Calculated properties

At the ωB97M-V/SMD//B3LYP-D4 level, the transition state in the aqueous oxidation of the Ge-Ge bond of GeH(GeH3)(SiH3)-GeH3 (a cluster model of SiGe) by H2O2 (3 further explicit waters, etchant at 1 mol/L, one-step oxidation; at this point: 2 Ge-O bonds form, Ge-Ge breaks, O-O breaks and H transfer) (remark: probably too high, as this functional overestimates saddles with a long O-O bond) shows a Ge–Ge(leaving group) Wiberg bond index of 0.65, an IAO partial charge of the central Ge of 0.05 e, a q_IAO(leaving Ge) of 0.43 e and a Wiberg bond order of the Ge–O bond being formed of 0.22.
According to ωB97M-V/SMD//B3LYP-D4, the second transition state in the aqueous cleavage of the Ge-Ge bond of Ge(SiH3)2(OH)-GeH3 (a cluster model of SiGe) by OH⁻ (3 further explicit waters, etchant at 1 mol/L, associative path; at this point: Ge-Ge breaks) has a Ge–Ge(leaving group) Wiberg bond index of 0.45, an IAO partial charge of the central Ge of 0.73 e and a q_IAO(leaving Ge) of -0.18 e.
According to ωB97M-V/SMD//B3LYP-D4, the first transition state in the aqueous cleavage of the Ge-Ge bond of GeH2(OH)-GeH3 (a cluster model of germanium) by OH⁻ (3 further explicit waters, etchant at 1 mol/L, associative path; at this point: Ge-O forms and H transfer) has a Ge–Ge(leaving group) Wiberg bond index of 0.96, an IAO partial charge of the central Ge of 0.67 e, a q_IAO(leaving Ge) of 0.24 e and a Wiberg bond order of the Ge–O bond being formed of 0.22.
At the ωB97M-V/SMD//B3LYP-D4 level, the second transition state in the aqueous cleavage of the Ge-Ge bond of Ge(GeH3)(OH)2-GeH3 (a cluster model of germanium) by HF with acetic acid (3 further explicit waters, etchant at 1 mol/L, its parts already together, associative path; at this point: Ge-Ge breaks and H transfer) shows a Ge–Ge(leaving group) Wiberg bond index of 0.09, an IAO partial charge of the central Ge of 1.36 e and a q_IAO(leaving Ge) of -0.38 e.
According to ωB97M-V/SMD//B3LYP-D4, the second transition state in the aqueous oxidation of the Ge-Ge bond of Ge(GeH3)(OH)2-GeH3 (a cluster model of germanium) by peracetic acid with HF (3 further explicit waters, etchant at 1 mol/L, its parts already together, multistep oxidation; at this point: 2 Ge-O bonds form, Ge-Ge breaks and O-O breaks) (remark: probably too high, as this functional overestimates saddles with a long O-O bond) has a Ge–Ge(leaving group) Wiberg bond index of 0.66, an IAO partial charge of the central Ge of 0.98 e, a q_IAO(leaving Ge) of 0.36 e and a Wiberg bond order of the Ge–O bond being formed of 0.07.
According to ωB97M-V/SMD//B3LYP-D4, the first transition state in the aqueous cleavage of the Ge-Ge bond of Ge(OH)3-GeH3 (a cluster model of germanium) by F⁻ (3 further explicit waters, etchant at 1 mol/L, associative path; at this point: Ge-F forms) has a Ge–Ge(leaving group) Wiberg bond index of 0.91, an IAO partial charge of the central Ge of 1.34 e, a q_IAO(leaving Ge) of 0.26 e and a Wiberg bond order of the Ge–F bond being formed of 0.14.